Computed values

[HISS] MgY2ScP (space group P4/mmm): bulk modulus = 63 GPa
[PBEsol] SrMg6Al2 (space group P4/mmm): bulk modulus = 40 GPa